First-principles data

compound & space group & functional & remark & ΔE$_{mix}$ vs. C2 ScInGe$_{2}$O$_{7}$ and C2 ScInSi$_{2}$O$_{7}$ [meV atom⁻¹] \\
\hline
ScInSiGeO$_{7}$ & P1 & HSE06 & doubtful: it includes the strain energy of another functional's geometry & 5.803 \\